DFT results

r2SCAN meta-GGA gives Pd$_5$Si in C2/m, No. 12 a DOS(E$_F$) of 0.47 per eV per atom.
r2SCAN meta-GGA predicts that CuFe$_2$MnN in P4/mmm, No. 123 has a Mn 3d partial density of states at the Fermi level per eV per Mn atom of 0.27, a Fe 3d partial density of states at the Fermi level per eV per Fe atom of 0.59, a Cu 3d partial density of states at the Fermi level per eV per Cu atom of 0.091 and a N 2p partial density of states at the Fermi level per eV per N atom of 0.11.
r2SCAN meta-GGA predicts that Zn$_6$Y$_2$Sr in P6/mmm, No. 191 (remark: metallic, and in good metals electrons carry most of the heat) has a Pugh's ratio B/G of 2.33, a longitudinal wave velocity of 4.03 km s⁻¹, a transverse speed of sound of 2.11 km s⁻¹, an average sound velocity of 2.36 km s⁻¹, a characteristic Debye temperature Θ of 253 K and a κ$_{min}$ of 0.60 W m⁻¹ K⁻¹.
r2SCAN meta-GGA predicts that Mg2IrAg in P4/mmm has an occupation n_5d per Ir atom of 8.7, an Ir 5d-band center vs. E$_F$ (occupied states) of -2.13 eV, an occupation n_4d per Ag atom of 9.9 and an Ag 4d-band center vs. E$_F$ (occupied states) of -5.28 eV.
r2SCAN meta-GGA predicts that LaGa6Al in P4/mmm has a distance between nearest gallium atoms of 2.44 Å, a minimum Ga–Al interatomic distance of 2.67 Å and a minimum La–Ga interatomic distance of 3.33 Å.
r2SCAN meta-GGA gives NaBaPdF6 in C2 an opposite-spin valence band edge below the VBM of 1.08 eV and a width of the fully spin-polarized energy window above the CBM of 0.47 eV.
r2SCAN meta-GGA predicts that Ga$_3$RuZr$_3$ in C2/m, No. 12 has an unscreened free-electron (Drude) plasma energy of 2.61 eV, a smallest principal value of unscreened ħω_p of 2.09 eV, a lowest plasmon energy of 16.60 eV, a solar absorptance α$_s$ (opaque) of 45 %, a VLT (10 nm film) of 27 % and a bandwidth of hyperbolic dispersion of 0.00 eV.
r2SCAN meta-GGA gives AgGa3Al6 in Cmc21 a calculated band gap of 0.0 eV.
r2SCAN meta-GGA predicts that YLaC$_4$ in C2/m, No. 12 has an unscreened free-electron (Drude) plasma energy of 5.85 eV, a smallest principal value of unscreened ħω_p of 5.29 eV, a lowest plasmon energy of 3.17 eV, an optical transparency window width ΔE above the plasmon of 0.00 eV, a plasmonic FOM (−Re ε/Im ε) at 633 nm of 5.4 and a solar absorptance α$_s$ (opaque) of 23 %.
r2SCAN meta-GGA gives CoMgLa$_2$ in P4/mmm, No. 123 a plasma frequency of 4.04 eV, a Fermi velocity v$_F$ (rms) of 5.20 ×10⁵ m/s, an electrical resistivity times electron MFP of 16.3 ×10⁻¹⁶ Ω m², a lowest free-carrier plasma energy of 3.21 eV, a maximum plasma frequency of 4.40 eV and a ρλ product along the best axis of 13.7 ×10⁻¹⁶ Ω m².
r2SCAN meta-GGA predicts that Pd$_4$Ti$_3$As$_4$ in Pm, No. 6 has a C44 of 48.8 GPa, a C55 of 50.5 GPa, a C66 of 71.4 GPa, a C15 of 1.6 GPa, a C25 of -1.4 GPa and a C35 of 4.6 GPa.
r2SCAN+rVV10 predicts that In$_4$HgTe$_2$Se in P2/m, No. 10 has a C44 of 23.4 GPa, a C55 of 24.2 GPa, a C66 of 16.0 GPa, a C15 of -9.9 GPa, a C25 of 9.6 GPa and a C35 of 0.8 GPa.